DFT results

compound, symmetry, functional, result
ordered Mg0.5Zn0.5SiN2, #7, PET-MAD-S 1.6 (machine-learned potential), energy of formation -1.20 eV per atom
Sb3AsTa4O16, P2, PBE, density 7.006 g/cm³; mean distance to the nearest neighbour 1.945 Å; lattice constant a 5.604 Å; lattice constant b 5.030 Å; lattice constant c 11.94 Å; β of the conventional cell 90.23 °